Calculated properties

According to r²SCAN, a (100) slab of BeCdSi2As4 (I-4) has an ionization energy of 5.05 eV.